First-principles data

| crystal | space group | method | wavenumber of the highest vibrational mode at the Brillouin zone center with TO–LO splitting [cm-1] |
|---|---|---|---|
| Gd2O2(SeO4) | C2/c | r²SCAN, with HSE06's ε∞ | 916 |
| Li<sub>15</sub>MnO<sub>7</sub>N | Pm, No. 6 | r²SCAN, with HSE06's ε∞ | 735 |